- MgAs2O6 (P-31m, No. 162), -1.6% [11-20] uniaxial strain: r2SCAN energy relative to the unstrained structure 2.614 meV per atom, σ (uniaxial, tension positive) -5.254 GPa
- 1T-SnSe2 (P-3m1, No. 164), +2.25% [11-20]/[0001] shear strain: r2SCAN+D3(BJ) energy relative to the unstrained structure 0.374 meV per atom, stress in shear 0.202 GPa
- BaSrCa2Sb2O (I4mm, No. 107), (001) plane strained biaxially by -2.4%: r2SCAN energy relative to the unstrained structure 11.85 meV per atom, average in-plane stress (tensile positive) -2.791 GPa
- Au2HgGeTe4 (I-42m, No. 121), +0.5% [100] uniaxial strain: PET-MAD-S 1.6 (machine-learned potential) energy relative to the unstrained structure 0.050 meV per atom, σ (uniaxial, tension positive) 0.109 GPa
- delafossite PdCoO2, +0.5% [0001] uniaxial strain: PET-OMat-S (machine-learned potential) energy relative to the unstrained structure 0.365 meV per atom, σ (uniaxial, tension positive) 2.247 GPa
- LaAuSn (P63mc, No. 186), (0001) plane strained biaxially by +2%: r2SCAN+D3(BJ) energy relative to the unstrained structure 8.858 meV per atom, average in-plane stress (tensile positive) 2.699 GPa
- Sn2SiGe5 (Cm, No. 8), (001) plane strained biaxially by +2%: r2SCAN energy relative to the unstrained structure 7.871 meV per atom, average in-plane stress (tensile positive) 2.404 GPa
- 3R-MoS2 (R3m, No. 160), +2.4% [1-100]/[0001] shear strain: PET-OMat-S+D3(BJ) (machine-learned potential) energy relative to the unstrained structure 0.473 meV per atom, stress in shear 0.370 GPa
- chalcopyrite MgSiP2 (I-42d, No. 122), +1.5% [100]/[001] shear strain: AM05 energy relative to the unstrained structure 0.733 meV per atom, stress in shear 0.753 GPa
- half-Heusler ZrRuTe, +2.4% [111] uniaxial strain: r2SCAN energy relative to the unstrained structure 5.868 meV per atom, σ (uniaxial, tension positive) 3.792 GPa
- CaGeO3 perovskite (Pnma), -2.25% biaxial strain in the (100) plane, other dimensions held: PET-MAD-S 1.6 (machine-learned potential) energy relative to the unstrained structure 16.67 meV per atom, average in-plane stress (tensile positive) -12.06 GPa
- Sr2CN2F2 (P-3m1, No. 164), -0.5% [1-100] uniaxial strain: optB88-vdW energy relative to the unstrained structure 0.091 meV per atom, σ (uniaxial, tension positive) -0.355 GPa